First-principles data

At the r2SCAN level, tetragonal Al4NiEuSi2 (space group #123) shows a lightness (L*) of 77, a CIE a* of -1, a b* value of -2 and a CIELAB chroma C* of 2.